Simulation summary

hexagonal La₂PtSb₂ in No. 194
functional: hybrid DFT (HSE06)
remark: doubtful: the average over energy may be far from the value at the Fermi level itself, and can even change the other way
density of states within about 0.2 eV of the Fermi level: 0.095 states/eV per atom

orthorhombic BaSrMg₂In₆ in No. 21
functional: TM
density of states within about 0.2 eV of the Fermi level: 0.299 states/eV per atom

HfV2In in P4/mmm, on the lattice of HfZr2In
functional: DFT (PBEsol)
density of states within about 0.2 eV of the Fermi level: 1.468 states/eV per atom
spin polarisation near the Fermi level: -4.80 %
shear modulus (Hill average): 22.08 GPa
Young's modulus (Hill average): 51.04 GPa
elastic constant C11: 35.91 GPa
elastic constant C12: 7.94 GPa

rhombohedral Nb₅C₄N in No. 166, at 2.5 GPa
functional: r2SCAN+SOC
density of states within about 0.2 eV of the Fermi level: 0.368 states/eV per atom

tetragonal Pd₄Cu₃Ge in No. 139, +2.4% (001) biaxial strain
functional: r2SCAN-L
density of states within about 0.2 eV of the Fermi level: 0.330 states/eV per atom

orthorhombic Ni₂Co₇ in No. 71, at the lattice parameters of Ni₂Cu₇
functional: r2SCAN+rVV10
density of states within about 0.2 eV of the Fermi level: 0.828 states/eV per atom
spin polarisation near the Fermi level: -68.54 %
largest spin moment on one atom: 2.011 μB

FeNi7 in P-6m2
functional: HISS
density of states within about 0.2 eV of the Fermi level: 0.236 states/eV per atom
spin polarisation near the Fermi level: -0.43 %
largest spin moment on one atom: 3.454 μB

monoclinic TaRh in No. 11
functional: DFT (r2SCAN)
density of states within about 0.2 eV of the Fermi level: 0.619 states/eV per atom
mean Fermi velocity: 4.954 10⁵ m/s
energy relative to the Pmma structure: -5.29 meV/atom

SrRh4P3 in P4/mmm, +3.6% shear strain between [110] and [001]
functional: SCAN
density of states within about 0.2 eV of the Fermi level: 0.326 states/eV per atom

rhombohedral YNiCuZn in No. 160
functional: DFT (PBEsol)
density of states within about 0.2 eV of the Fermi level: 0.559 states/eV per atom
mean Fermi velocity: 5.186 10⁵ m/s

Ta2WS2Se4 in P3m1
functional: r2SCAN+D3(BJ)
density of states within about 0.2 eV of the Fermi level: 0.510 states/eV per atom

tetragonal Au₄Ga₃Sb in No. 139, at the lattice parameters of Au₄Sn₃Sb
functional: DFT (r2SCAN)
density of states within about 0.2 eV of the Fermi level: 0.406 states/eV per atom

Ta2Co2Ag in P4/mbm
functional: DFT (r2SCAN)
density of states within about 0.2 eV of the Fermi level: 0.670 states/eV per atom
shear modulus (Hill average): 85.12 GPa
Young's modulus (Hill average): 224.8 GPa
elastic constant C11: 284.7 GPa
elastic constant C12: 165.3 GPa
elastic constant C13: 156.6 GPa

tetragonal YFe₂C₂ in No. 139
functional: optPBE-vdW
density of states within about 0.2 eV of the Fermi level: 0.557 states/eV per atom

tetragonal Pt₅CdSi in No. 123
functional: hybrid DFT (HSE06)
density of states within about 0.2 eV of the Fermi level: 0.451 states/eV per atom
shear modulus (Hill average): 66.43 GPa
Young's modulus (Hill average): 180.3 GPa
elastic constant C11: 280.7 GPa
elastic constant C12: 218.2 GPa
elastic constant C13: 154.3 GPa

rhombohedral Y₂Ga₂Se in No. 166, -1.5% (0001) biaxial strain
functional: DFT (PBEsol)
density of states within about 0.2 eV of the Fermi level: 0.236 states/eV per atom
energy relative to the unstrained cell: 5.644 meV/atom
mean in-plane stress, positive in tension: -2.753 GPa